First-principles data

## Ba2Ag3ZnAl4 [P-4m2]
MS-PBEl results
density of states within about 0.4 eV of the Fermi level: 0.607 states/eV per atom

## Co2AgCu2Al5 [Cm], neutral Al vacancy (6-fold site), 30-atom simulation cell
HISS results
remark: doubtful: the average over energy may be far from the value at the Fermi level itself, and can even change the other way
density of states within about 0.4 eV of the Fermi level: 0.254 states/eV per atom

## Sc8P3S4O [R-3m], Se substitutional on P, 1 of 6 replaced
r²SCAN results
density of states within about 0.4 eV of the Fermi level: 0.421 states/eV per atom

## MgZr6Sn [P-6m2]
DFT-LDA results
density of states within about 0.4 eV of the Fermi level: 0.945 states/eV per atom

## Co4Ni2Al9 [R3]
optB88-vdW results
density of states within about 0.4 eV of the Fermi level: 0.619 states/eV per atom

## CaMn4Al8 [I4/mmm], neutral Mn vacancy, 26-atom simulation cell
r²SCAN results
density of states within about 0.4 eV of the Fermi level: 0.518 states/eV per atom
spin polarisation near the Fermi level: -24.58 %
net spin moment of the cell: 17.08 μB
largest spin moment on one atom: 2.784 μB

## Pb2ZrNbO6 [R3m], Bi substitutional on Pb (site 1 of 2), 1 of 8 replaced
r²SCAN results
remark: doubtful: a missing or small moment may come from starting with too little spin, or none
density of states within about 0.4 eV of the Fermi level: 0.142 states/eV per atom

## PtCoGe [P3m1], neutral Co vacancy (4-fold site), 36-atom simulation cell
r²SCAN results
remark: doubtful: it relaxed to a cell whose proportions differ from the given one's by over 8%
density of states within about 0.4 eV of the Fermi level: 0.463 states/eV per atom
spin polarisation near the Fermi level: -28.37 %
net spin moment of the cell: 12.61 μB
largest spin moment on one atom: 1.710 μB

## Ta2WMoS8 [P3m1], neutral S-on-W antisite, 48-atom cell
HSE06+D3(BJ) results
density of states within about 0.4 eV of the Fermi level: 0.335 states/eV per atom

## LaYBiTe [R3m], neutral Bi antisite on the Y site, 52-atom simulation cell
HSE results
density of states within about 0.4 eV of the Fermi level: 0.358 states/eV per atom

## Mo2CrMn3 [R-3m], W substitutional on Mo, 1 of 8 replaced
mBEEF results
remark: doubtful
density of states within about 0.4 eV of the Fermi level: 0.972 states/eV per atom
spin polarisation near the Fermi level: -13.38 %
net spin moment of the cell: 19.68 μB
largest spin moment on one atom: 2.472 μB

## SmCoSi3 [Fmm2]
HSE results
density of states within about 0.4 eV of the Fermi level: 0.346 states/eV per atom
largest spin moment on one atom: 5.268 μB

## PdF2 [Pa-3], Sb substituting for Pd, 1 in 8
GGA-PBEsol results
density of states within about 0.4 eV of the Fermi level: 0.543 states/eV per atom

## Zr2VCo3 [R-3m]
AM05 results
density of states within about 0.4 eV of the Fermi level: 1.026 states/eV per atom

## Ir3PtNi4Si8 [Pm], neutral Ir vacancy (next to 4 Ir and 6 Si), 32-atom simulation cell
r²SCAN results
density of states within about 0.4 eV of the Fermi level: 0.257 states/eV per atom

## TiSn2TaS8 [P2/m]
rev-vdW-DF2 results
remark: doubtful
density of states within about 0.4 eV of the Fermi level: 0.285 states/eV per atom